Simulation summary

Crystal	Symmetry	Case	Method	Remark	Electron affinity χ [eV]
Rb<sub>2</sub>AuCl (rubidium gold chloride)	R-3m	(10-10)-oriented surface, 8.1 Å thick film	r2SCAN+D3(BJ)	-	2.01
ordered Sc<sub>0.2</sub>In<sub>0.8</sub>N(010) surface	Cm	3.5 Å thick film	PBEsol	-	3.64
ScIn<sub>3</sub>GaN<sub>5</sub> (scandium indium gallium nitride)	R3m	(11-20)-oriented surface, 6.9 Å thick film	rMS-RPBEl	-	3.63
Hf<sub>3</sub>PtS<sub>8</sub> (hafnium platinum sulfide)	-	neutral vacant Hf site (site 1 of 2) in a sheet, calculated in a cell of 36 atoms	HISS	-	4.60
Cd<sub>2</sub>Cs<sub>2</sub>OSe<sub>2</sub>(010) surface	C2/m	10.8 Å thick film	HSE06	-	2.41
AcKSeTe(11-20) surface	R3m	9.3 Å thick film	SG4	-	2.19
LaSnSe	P4/nmm	(100) surface, 4.2 Å film	HSE12	doubtful	4.35
TlCdSb (thallium cadmium antimonide)	Pnma	(010)-oriented surface, 7.4 Å thick film	rMS-RPBEl	-	3.80